First-principles data

* Ta18Pt2AlSb3 (space group P-3): r2SCAN+rVV10 magnetic moment 0.00 Bohr magnetons per atom
* WO2 (space group P63/mmc): r2SCAN+rVV10 magnetic moment 0.00 Bohr magnetons per atom
* 1T-TaSe2: vdW-DF-cx magnetic moment 0.00 Bohr magnetons per atom
* Mn2Fe3Ni3 (space group R3m): r2SCAN magnetic moment 2.36 Bohr magnetons per atom
* HoMg2S3 (space group P-3m1): r2SCAN+rVV10 (remark: 4f moments left out) magnetic moment 0.00 Bohr magnetons per atom
* GaPO4 (space group I-4): r2SCAN+rVV10 magnetic moment 0.00 Bohr magnetons per atom
* NaAgIn2O4 (space group P63/mmc): r2SCAN magnetic moment 0.00 Bohr magnetons per atom
* SiS2 (space group P42/nmc): HSE06 magnetic moment 0.00 Bohr magnetons per atom
* TaAsO5 (space group P-1): r2SCAN magnetic moment 0.00 Bohr magnetons per atom
* Ca2PdO4 (space group Pbam): r2SCAN magnetic moment 0.00 Bohr magnetons per atom
* LiGaO2 (space group I-42d): HSE06 magnetic moment 0.00 Bohr magnetons per atom
* Ba2Ta5Nb10O32 (space group P1): r2SCAN magnetic moment 0.00 Bohr magnetons per atom
* Cs2LuGaO4 (space group P63mc): r2SCANh magnetic moment 0.00 Bohr magnetons per atom
* ZrSn7O16 (space group P2/m): HSE06 magnetic moment 0.00 Bohr magnetons per atom
* TeSeO4 (space group Pmc21): r2SCAN+rVV10 magnetic moment 0.00 Bohr magnetons per atom
* ZnCN2 (space group R-3m): r2SCAN magnetic moment 0.00 Bohr magnetons per atom
* In2Ti5N4 (space group P-3m1): r2SCAN magnetic moment 0.00 Bohr magnetons per atom
* YCd2ZnP3 (space group P63/mmc): PBEsol magnetic moment 0.00 Bohr magnetons per atom
* Hf2Pt2InSb (space group I-42d): r2SCAN+rVV10 magnetic moment 0.00 Bohr magnetons per atom
* Sm2O2(O2) (space group C2/m): r2SCAN (remark: 4f moments left out) magnetic moment 0.00 Bohr magnetons per atom
* KB3Se5 (space group P21212): r2SCAN magnetic moment 0.00 Bohr magnetons per atom
* KNa3Li(CN2)2(N3) (space group C2/m): r2SCAN magnetic moment 0.00 Bohr magnetons per atom
* Y2IrAlH12 (space group R3m): r2SCANh magnetic moment 0.00 Bohr magnetons per atom
* Ga2GeSe (space group P-3m1): HSE06 magnetic moment 0.00 Bohr magnetons per atom